Simulation summary

compound  symmetry  case  method  remark  result
orthorhombic Cu2GeSe3  Imm2  (010) slab, 11.7 Å film  MACE-MPA-0 (machine-learned potential)  -  γ_surf 0.3 J m⁻²
monoclinic Ga3PAsSb  P21  tellurium dopant on an antimony site (Te(Sb)), 1 in 8  r2SCAN  -  lattice parameter a 4.071 angstrom; lattice constant b 6.665 angstrom; cell length c 10.75 angstrom; ⟨d⟩ from the doped site to its 4 NNs 2.717 angstrom; per-atom volume change ΔV/V_0 0.712 %
tetragonal CuAlSe2  P42/m  (101) slab, 12.5 Å film  HSE06  -  γ_surf 0.4 J m⁻²
Li4NbFe3O12  P2  neutral Fe vacancy (site 3 of 3), 40-atom cell  HSE12  not the ground state; doubtful  calculated largest gap near E_F 1.132 eV; calculated HOMO-LUMO gap 1.132 eV; total magnetization of the cell 10 μ_B; maximum local spin moment 2.901 μ_B
tetragonal Pt4AuCu  P4/mmm  (110) slab, 7.8 Å film  r2SCAN  -  average nearest-neighbor distance ⟨d_NN⟩ 2.681 angstrom; film thickness measured between the outermost atomic centers 6.242 angstrom; minimum atomic pair distance r_min 2.586 angstrom
tetragonal Ru2RhNi2Al5  P4mm  -  r2SCAN  -  lattice parameter a 2.971 angstrom; cell length c 14.37 angstrom; mass per unit volume 7.293 g/cm³; average nearest-neighbor distance ⟨d_NN⟩ 2.521 angstrom; minimum atomic pair distance r_min 2.481 angstrom
tetragonal BaMg2AgSi  I4mm  (100) slab, 9.1 Å film  PBEsol  -  γ_surf 0.9 J m⁻²
monoclinic ordered WS1.5Te0.5  P2/m  neutral sulfur vacancy (V(S)) (site 2 of 3), 24-atom cell, from the pure elements  LAK  doubtful: it includes the strain energy of another functional's geometry  ΔE_f 3.2 eV
rhombohedral BiGaSnTe  R3m  neutral bismuth-on-gallium antisite (Bi(Ga)), 28-atom cell  HSE06+D3(BJ)  -  DOS within ~0.4 eV of E_F 0.035 states/eV per atom
orthorhombic Fe3Co7Pd2  Pmmm  neutral hydrogen interstitial (H(i)), 36-atom cell, from the pure elements  r2SCAN  -  ΔE_f 0.3 eV
Ca2AlF8  -  (100)-oriented film, about 13 Å thick (on the ordered crystal's own axes), with Ba for the outermost Ca  HSE06  -  calculated bandgap 0.0 eV
ZnAs2  P43212  (001) surface, 9.7 Å film  PBEsol  -  IP 4.7 eV
Ti2AlC MAX phase  P63/mmc  oxygen dopant on a carbon site (O(C)), 1 in 8  HSE06  -  ΔE_sub -3.1 eV
tetragonal CsAuH3  I4/mmm  -  HSEsol  -  calculated E_g^dir 3.785 eV
trigonal ZrP2O6F2  P-3m1  -  HSE06+D3  -  calculated E_g^dir 6.094 eV
kesterite-type Cu2ZnGeTe4  -  cadmium dopant on a zinc site (Cd(Zn)), 1 in 4  r2SCAN  -  lattice parameter a 6.054 angstrom; cell length c 12.04 angstrom; ⟨d⟩ from the doped site to its 4 NNs 2.787 angstrom; per-atom volume change ΔV/V_0 1.462 %
In3Al2PN3As  Pm  -  r2SCAN  doubtful: the cells may differ in a second way, such as a distortion that only some of them made, so their differences needn't come from the stated change  mass per unit volume 5.025 g/cm³; lattice parameter a 6.598 angstrom; lattice constant b 3.731 angstrom; cell length c 14.68 angstrom; lattice angle β of the conventional cell 91.57 °
orthorhombic HfFeB4  Cmmm  -  WC  -  DOS within ~0.4 eV of E_F 0.340 states/eV per atom
orthorhombic Al3GaP3Sb  Amm2  -  PBEsol  -  conduction-band effective mass 0.30 m_e
rhombohedral Al6Ge5  R-3c  lead dopant on a germanium site (Pb(Ge)) (6-fold site), 1 in 20  r2SCAN  -  ΔE_sub 0.9 eV
triclinic Cu2CdGeSSe3  P1  mercury dopant on a cadmium site (Hg(Cd)), 1 in 5  PBEsol  -  ΔE_sub 0.7 eV
orthorhombic TiRhAs  Pnma  zirconium dopant on a titanium site (Zr(Ti)), 25% Zr  sX-LDA  doubtful: the average over energy may be far from the value at the Fermi level itself, and can even change the other way  DOS within ~0.4 eV of E_F 0.272 states/eV per atom
SrNiGa3  I4mm  -  r2SCAN  -  DOS within ~0.4 eV of E_F 0.479 states/eV per atom
BaMnCoP2  -  (100) film, about 8 Å thick, with Cu for the outermost Mn  PBEsol  -  average nearest-neighbor distance ⟨d_NN⟩ 2.357 angstrom; height difference Δz between the highest and lowest atoms 6.202 angstrom; distance from a substituent to the closest unsubstituted atom of the slab 2.163 angstrom
rhombohedral Cs2SnHgBr6  R-3  (11-20) slab, 12.0 Å film  r2SCAN  -  IP 5.8 eV
monoclinic Rb3KCu2P2  Pm  neutral rubidium vacancy (V(Rb)) (site 3 of 3), 32-atom cell  r²SCAN+rVV10  doubtful  total magnetization of the cell 0.983 μ_B
monoclinic FeNb2O6  C2/m  (010) slab, 5.6 Å film  PBEsol  -  maximum local spin moment 3.394 μ_B
Hf2ZrAlN  Cmc21  -  AM05  -  DOS within ~0.4 eV of E_F 0.543 states/eV per atom
Gadox (Gd2O2S)  -  (10-11) slab, 8.9 Å film  HSE06  -  IP 2.3 eV
trigonal NbSn2S6  P-31m  -  r²SCAN+D3(BJ)  -  atomic volume 23 A^3/atom
monoclinic Y4AsP2  P21/m  lutetium dopant on an yttrium site (Lu(Y)) (next to 4 P), 1 in 16  HSE06  -  DOS within ~0.4 eV of E_F 0.445 states/eV per atom
triclinic Cu8Zn4Si4TeSe15  P1  -  HSE06  -  lattice parameter a 9.450 angstrom; lattice constant b 9.464 angstrom; cell length c 10.17 angstrom